DFT results

According to DFT-PBE, the (110) surface of rhenium ditelluride [Pa-3, no. 205] (4.6 Å film) has a work function Φ of 4.32 eV.

At the DFT-PBEsol level, an In_Si center in AlB2-type yttrium disilicide (1 in 16) shows a lattice constant a of 4.123 Å, a c of 3.891 Å, an avg. dopant–NN distance (3 neighbors) of 2.524 Å and a change in average atomic volume of 2.440 %.